formula & space group & system & method & remark & cleavage energy [J m⁻²] \\
\hline
Bi2PoSe2 & R3m & sheet, 3 layers & rVV10 & - & 0.60 \\
SrGe2As2 & R-3m & 2D slab, N = 2 layers & rev-vdW-DF2 & - & 0.76 \\
Ga4TeSeS2 & Pm & sheet, 2 layers & rVV10 & - & 0.31 \\
CrGa2S4 & P-3m1 & 2D slab, layer number N = 1 & r2SCAN+rVV10 & doubtful & 0.28 \\
MgPbBr4 & P2/m & 2D slab, N = 2 layers & r2SCAN+D3(BJ) & - & 0.19 \\
AuInTe2 & Pccm & 2D slab, N = 4 layers & r2SCAN+rVV10 & - & 0.34 \\
CdAt2 & R-3m & 2D slab, N = 4 layers & HSE06+D3 & - & 0.16 \\
HfTeSe4 & C2/m & 2D slab, N = 2 layers & optB88-vdW & - & 0.38 \\
VTe2H & R3m & 2D slab, layer number N = 1 & rVV10 & - & 0.45 \\
InGa2TeSe2 & Cm & 2D slab, layer number N = 1 & r2SCAN+D3(BJ)-ATM & - & 0.22 \\
HfTaSe2Te2 & Cm & sheet, 2 layers & r2SCAN+D3(BJ) & - & 0.44 \\
Ge2Te3 & P-31m & 2D slab, N = 2 layers & r2SCAN+rVV10 & - & 0.34 \\